Within hybrid DFT (HSE06), Al on a lattice site complexed with Te on a lattice site in Si (silicon) (charge 0, spin 1/2, about C3v symmetry, nucleus: Te with 3 Si at 2.62 Å and 1 Al at 2.69 Å, part of the defect, 2.62 Å from the atom with the most spin) (remark: the cell is far too small for this state; the isotropic part lacks core polarization; in a test radical the isotropic part was over 25% off the all-electron value) is found to have a smallest-magnitude eigenvalue of the ¹²⁵Te hyperfine tensor A of -2388 MHz, an intermediate-magnitude principal value of the ¹²⁵Te hyperfine tensor of -2388 MHz and a ¹²⁵Te hyperfine coupling, principal component largest in absolute value of -2488 MHz.